1. BaPtSe2 in P4/mbm: r2SCAN magnetization M 0.00 μB per atom
2. Na3Dy2(BO3)3 in C2: r2SCAN atomic volume 11.0 A^3/atom
3. Ag3AsBr6 in C2/m: r2SCAN, of the electrons alone, at long wavelengths optical refractive index 2.571, birefringence magnitude 0.232
4. Mg2O8Te3 in C2/c: HSE06 formation energy -1.61 eV/atom
5. O5Po2Rb2 in Pba2: r2SCAN atomic volume 19.2 A^3/atom
6. PdS6Zr3 in R-3: r2SCAN calculated bandgap 0.00 eV
7. AgCdF3 in R3c: r2SCAN magnetization M 0.00 μB per atom
8. KPt3RbSe4 in Fmm2, temperature: 300: Boltzmann equation in PET-OMAD, on a structure that the potential relaxed and DFT didn't coherence fraction κC/κL at 300 K (MLIP, BTE) 12 %, 4ph share of the total scattering rate of heat-carrying phonons at 300 K (phonon BTE with an ML potential) 22 %, phonon mean-free-path at a normalised accumulated thermal conductivity of 0.5 at 300 K (Peierls–Boltzmann equation, ML interatomic potential) 8.6 nm
9. InMgPd in Pnma: r2SCAN formation energy -0.53 eV/atom
10. K2Sr2PbO5 in C2/m: r2SCAN magnetization M 0.00 μB per atom
11. PtBeSi in F-43m: r2SCAN formation energy -0.51 eV/atom
12. MgNi3Si7 in R-3c, wavelength: 350, thickness: 10: PBEsol, for the best-conducting or the mean polarisation (remark: above a zero of ε1 at 0.81 eV that is too damped to count) ħω_p of the lowest plasmon (most conductive polarisation or polarisation average) 19.43 eV
13. CaLiSb in Pnma: r2SCAN+rVV10 hole effective mass in the heaviest direction 0.68 m_0, vertical energy spacing from the valence band edge to the next band below 0.20 eV, minimum energy separation to the next conduction band for states near the CBM 0.00 eV, smallest separation ΔE_min to the next band for near-edge hole states 0.12 eV, larger of the average electron and hole effective masses 0.48 m_0
14. C14 LuMg2: r2SCAN magnetization M 0.00 μB per atom
15. IO5TaW in Cm: HSE06 calculated minimum direct energy gap 1.58 eV
16. BeMoRu2 in Fm-3m: PBE atomic volume 13.2 A^3/atom
17. CsAuS in Cmcm: HSE06 calculated bandgap 2.72 eV
18. BeH2IrLa in P6_3/mmc: r2SCAN magnetization M 0.00 μB per atom
19. RaBaBi in I4/mmm: r2SCAN+rVV10 formation energy -0.95 eV/atom
20. TbOBr in R-3m: HSE06 (remark: 4f levels left out) calculated minimum direct energy gap 5.34 eV
21. RbLaCd3Se5 in P3m1: r2SCAN+rVV10 density ρ 5.21 g/cc, signed distance to the hull of all other phases (positive above) 18 meV atom⁻¹, E_coh 3.51 eV/atom
22. rutile-type ZrO2 in P42/mnm: HSE06 calculated bandgap 5.21 eV [experiment: ZrO2 (phase not stated): band gap 5.8 eV]
23. GeO6Si2 in P2_1: r2SCAN density ρ 2.87 g/cc, E_coh 5.95 eV/atom
24. Sr2LuSbO6 in Fm-3m: HSE06 calculated bandgap 5.43 eV
25. MgPbPd2 in Fm-3m: PBEsol density ρ 10.55 g/cc, N(EF) 0.44 per eV per atom
26. H6Li4Os in R-3c: G0W0 from r2SCAN (with r2SCAN's spin-orbit coupling added) calculated minimum direct band gap (G0W0+SOC) 4.39 eV, calculated difference between the direct and fundamental band gaps (G0W0+SOC) 0.00 eV
27. Sc2SrTe4 in P2/c: r2SCAN+rVV10 calculated bandgap 0.85 eV
28. CdKTl in Imma: r2SCAN calculated bandgap 0.00 eV
29. CdXe3 in P6_3/mmc: r2SCAN+rVV10 magnetization M 0.00 μB per atom
30. lead bromochloride in P4/nmm: r2SCAN+rVV10 formation energy -1.21 eV/atom
31. Tl2Cu2HfSe4 in C2/m: r2SCAN+rVV10 atomic volume 22.9 A^3/atom
32. Ni3ZnGaGe in P-6m2: r2SCAN formation energy -0.29 eV/atom